First-principles data

Within DFT (r2SCAN), grain boundary diffusion of Mg along the Σ5 (210)[001] symmetric tilt grain boundary in fcc Ir (remark: this method missed its lab check) is found to have a segregation energy relative to the most stable site in bulk Ir (negative = favourable) of -0.52 eV.